| Compound | Symmetry | Theory | Calculated E_g [eV] |
|---|---|---|---|
| BaRhSn | #129 | DFT-r2SCAN | 0.00 |
| LuThCo8B2 | #65 | DFT-r2SCAN | 0.00 |
| NaCuSe | #194 | DFT-HSE06 | 1.17 |
| tetragonal SrWO4 | - | r2SCAN+U | 5.03 |